{"formula": "WTi2O6", "sg": "C2", "xc": "r²SCAN", "remark": "doubtful", "volume per atom [Å^3/atom]": 20.9}
{"formula": "hexagonal close-packed aluminum", "case": "+1.6% [0001] uniaxial strain", "xc": "EAM (force field)", "wavenumber of the lowest-lying optical phonon at the Brillouin zone centre (negative if imaginary) [cm-1]": 126.7}
{"formula": "Na2BeGeSeS3", "sg": "P1", "xc": "r²SCAN", "formation energy per atom [eV per atom]": -1.02}
{"formula": "ScZrN", "sg": "P-6m2", "case": "-1.5% equibiaxial strain in (11-20)", "xc": "r²SCAN", "remark": "without LO-TO splitting", "ω_max(Γ) [cm-1]": 560}